Calculated properties

compound  symmetry  case  functional  remark  result
4H-SiC(0001), with one H on each top Si atom  -  reaction Si-H* + HfCl4 → Si-HfCl3* + HCl (ligand exchange on a hydrogen-ended surface), lateral cell area of 0.98 nm²  transition-state theory on r2SCAN+rVV10  not checked against measurements; on the hexagonally stacked one of this polytype's two terraces  log10 of the rate constant of crossing the barrier in s⁻¹ (from the adsorbed state, 300 °C) -12.1; log10 of the rate constant of crossing the barrier in s⁻¹ (from the adsorbed state, 400 °C) -8.4
clean Cu(111) surface  -  reaction [C6H5N]H* + RuO4 → [C6H5N]ORuO2(OH)* at a full inhibitor layer of aniline (bound by aniline → C6H6N* + ½ H2; 5.4 per nm²), 1.48 nm² supercell, gas pressure 10 Pa  transition-state theory on optB88-vdW//r2SCAN+rVV10  not checked against measurements; with estimated vibrations  Arrhenius activation energy of the reaction from the adsorbed state (250 °C) 0.61 eV; log10 of the rate constant of the reaction from the adsorbed state in s⁻¹ (250 °C) 5.7; log10 of the reverse rate constant in s⁻¹ (250 °C) 0.0; log10 of the reaction probability per collision (250 °C) -4.8
reaction of the SiGe oxide model cluster Ge(OH)2F-OSiH3 with HF and H3O⁺ in water that breaks the Ge–O bond  -  with 3 extra water molecules treated explicitly, 1 mol L⁻¹ preassembled etchant, via an associative pathway  r2SCAN-D4/SMD//B3LYP-D4  this method missed its lab check  Gibbs energy of the reactant complex relative to the separated reactants (25 °C) 25.3 kJ/mol; Gibbs energy of the first intermediate relative to the separated reactants (adduct, 25 °C) 9.0 kJ/mol; Gibbs energy of the second intermediate relative to the separated reactants (adduct, 25 °C) -5.0 kJ/mol; Gibbs energy of the third transition state relative to the separated reactants (Ge-O forms and H transfer, 25 °C) 24.8 kJ/mol; Gibbs energy of the third intermediate relative to the separated reactants (adduct, 25 °C) -7.9 kJ/mol; Gibbs energy of the fourth transition state relative to the separated reactants (2 H transfers, 25 °C) 1.9 kJ/mol
the gas-phase ligand exchange Ru(acac)2(CO)2 + SiH2Cl2 → Ru(acac)Cl(CO)2 + SiH2ClOC(CH3)(CHC(CH3)(O))  -  acac: acetylacetonate  PW6B95-D3(BJ)//ωB97X-D3(BJ)  not checked against measurements  reaction enthalpy at 298 K 70.8 kJ/mol
non-crystalline Ga2O3  -  O atom (bonded to 4 Ga at 1.90 to 2.01 Å), quenched, defect-free, sample ID 2  r²SCAN  such values missed their lab check; a learned potential made the glass  quadrupole coupling C_Q of ¹⁷O -0.74 MHz; field-gradient asymmetry η 0.80
Sc-substituted wurtzite AlN (27.1% cation-site substitution)  -  (0001)-oriented film at 0% biaxial strain, single Al35Sc13N48 special quasirandom structure  r2SCAN+rVV10  this method missed its lab check  optical permittivity perpendicular to c 4.83; optical permittivity along c 5.05
Ge-terminated Si(001)-(2×1), clean apart from the reaction site, with Ge as the top atomic layer  -  reaction PH* → P* + H* (decomposition of an adsorbed fragment; the group's H moves to a surface Ge atom that is two bonds from its site) bridging the two atoms of one dimer (Ge and Ge), lateral cell area of 2.36 nm²  HSE06-D3(BJ)//r2SCAN+rVV10  r2SCAN+rVV10 missed its lab check on barriers  activation barrier 1.59 eV; reverse barrier 1.12 eV
hcp elemental ruthenium  -  migration of the Sn_Ru–V_Ru pair, path: the lowest for long-range travel  RPBE  -  migration barrier 2.42 eV
amorphous In-Ga-Zn-O (In:Ga:Zn = 3:1:1)  -  O atom (bonded to 1 In, 1 Ga and 1 Zn; 2.21 Å from the defect) at interstitial H (charge +1; as a hydroxyl; nearest metals Ga at 2.4 Å, Zn at 2.7 Å, Zn at 2.8 Å, Zn at 2.9 Å and Ga at 3.0 Å)  HSE06 on r2SCAN geometries  such values missed their lab check; a learned potential made the glass  quadrupole coupling C_Q of ¹⁷O 4.34 MHz
ligand exchange [MoOCl(OH)2(H2O)2] + Cl⁻ + H⁺ ⇌ [MoOCl2(OH)(H2O)2] + H2O in water  -  -  LC-ωPBE-D3(BJ)/SMD//B3LYP-D4 with no outer waters and a literature proton hydration energy  not checked against measurements, and ωB97M-V/SMD's mean absolute error on binding constants is 8.1 log units  log10 of the equilibrium constant at 25 °C 7.9
cobalt-doped Hf0.5Zr0.5O2 in the polar Pca2_1 phase, Co on 6.25% of cation sites with compensating V_O on 3.12% of O sites  -  no applied stress, one quasirandom Hf15Zr15Co2O62 supercell, lowest-energy route found for polarity inversion of 32 f.u., path unconstrained  GGA-PBEsol  not checked against measurements  switching barrier 26.1 meV per formula unit
non-crystalline In2O3  -  O atom (bonded to 4 In at 2.15 to 2.24 Å) (the lower in coupling of 2 such), quenched, defect-free, sample ID 3  r2SCAN with semicore states  such values missed their lab check; a learned potential made the glass  quadrupole coupling C_Q of ¹⁷O -2.98 MHz
oxygen vacancy near the interface between nitrided SiO2 and the polar faces of 4H-SiC  -  d = 3.0 Å into a-SiO2 from interface #1, 4H-SiC(0001) (Si face)/SiO2 (nitrided), site CN = 2 (Si)  TASK  one site in one model; a lower state of another sort isn't counted; the same calculation in HSE06 missed its lab check  transition level above valence band of 4H-SiC (+2/0) 0.46 eV
trigonal tellurium  P3121, No. 152  substitutional Sb impurity (Sb_Te)  DD-RSH-CAM  -  distance from the Sb atom to its nearest neighbour, Te (charge -1) 2.86 Å; displacement of the Sb atom from the lattice site (charge -1) 0.15 Å
tetragonal (P42/nmc) ZrO2 doped with 6.25 at.% Ti (cation basis)  -  epitaxially strained to the (111) plane of the polar phase at -3% biaxial strain, in its own lowest-energy orientation, single Zr30Ti2O64 SQS  r2SCAN+rVV10  not checked against measurements; the tetragonal cell is distorted, and is tetragonal only on average  mean optical permittivity 5.03
the reaction Si2H6* → 2 SiH3* on Mo(110) precovered with 2.9 (CH3)3CN per nm²  -  1.75 nm² cell  harmonic transition-state theory on rev-vdW-DF2  this method missed its lab check on clean surfaces' barriers; it may split as it lands; the path may rise further; only an estimate, as no saddle converged  log10 of the forward rate constant in s⁻¹ (200 °C) 8.2; log10 of the forward rate constant in s⁻¹ (300 °C) 8.7; log10 of the forward rate constant in s⁻¹ (400 °C) 9.1
gaseous NbCl4(SMe)  -  name: tetrachloro(methanethiolato)niobium  ωB97M-V without VV10//ωB97X-D3(BJ)  not checked against measurements  mean static electronic polarizability 21.1 Å³
amorphous In-Ga-Zn-O (In:Ga:Zn = 1:1:2)  -  Zn atom (bonded to 4 O; 2.59 Å from the defect) at interstitial H (charge +1; as a hydroxyl; nearest metals Zn at 2.3 Å, In at 2.5 Å, Zn at 2.6 Å, In at 2.7 Å and Zn at 3.2 Å)  r²SCAN  such values missed their lab check; a learned potential made the glass; the sign means little, as η is near 1  quadrupole coupling C_Q of ⁶⁷Zn 20.3 MHz; field-gradient asymmetry η 0.97
β-Si3N4(0001) with 6.0 NH2/nm² and 6.0 NH/nm²  -  band of the bend of NH bonded to two Si (the higher in wavenumber of 2 such; one mode per cell) at the reacting site before the step N-H* + SiMe3Cl → N-SiMe2Cl* + CH4, A_cell = 1.5 nm²  HSE06-D3(BJ)  not checked against measurements  infrared intensity (per cell, field normal to the surface) 9.5 km/mol
amorphous SiO2 with 4.1 OH/nm²  -  reaction Hacac → acac* + H* (by O-H scission, opening one of the surface's Si-O bonds; Hacac = acetylacetone (enol)), slab cell with a surface area of 1.45 nm²  r2SCAN+rVV10  one patch of a glass that a learned potential made; the slab has a lower form  Bader charge of the reacting Si atom at the transition state 3.34 e; Bader charge of the reacting H atom at the transition state 0.64 e
amorphous In-Ga-Zn-O (In:Ga:Zn = 5:1:6)  -  O atom (bonded to 4 Zn; 2.91 Å from the defect) at interstitial H (charge -1; as H on metal; nearest metals Zn at 1.6 Å, In at 2.0 Å, Zn at 3.0 Å, Ga at 3.1 Å and Zn at 3.2 Å)  r²SCAN  such values missed their lab check; a learned potential made the glass; usually not the lowest form at this charge  quadrupole coupling C_Q of ¹⁷O -2.09 MHz; field-gradient asymmetry η 0.53
moly disilicide  I4/mmm, No. 139  Zr-on-Si substitution (Zr_Si)  GGA-PBEsol  not checked against measurements  formation energy relative to that of Zr's most stable site (extreme Mo-rich limit, where a native defect costs no energy) 0.00 eV; formation energy relative to that of Zr's most stable site (extreme Si-rich limit, where a native defect costs no energy) 5.97 eV; formation energy relative to that of Zr's most stable site (chemical potentials midway between their two extremes) 1.66 eV
diamond cubic elemental silicon  Fd-3m, No. 227  Mg interstitial defect (Mg_i), minimum-energy configuration at every charge state  DD-r2SCAN  unreliable, as a carrier is only weakly bound  slope of the formation energy with tensile biaxial strain in the (001) plane (charge 0) -79 meV/%; slope of the formation energy with tensile strain under uniaxial stress along [110] (charge 0) -37 meV/%
amorphous In-Ga oxide (In:Ga = 3:1)  -  O atom (bonded to 3 In; 3.67 Å from the defect) at interstitial H (charge -1; as a hydroxyl; nearest metals In at 2.5 Å, In at 2.5 Å, In at 2.8 Å, In at 3.0 Å and In at 3.1 Å)  r²SCAN  such values missed their lab check; a learned potential made the glass; it may ionize in a larger cell; metals trap two of the electrons, and in HSE06 such forms are almost never as stable as charge +1; includes a lasting rearrangement of the glass  quadrupole coupling C_Q of ¹⁷O 4.90 MHz; field-gradient asymmetry η 0.47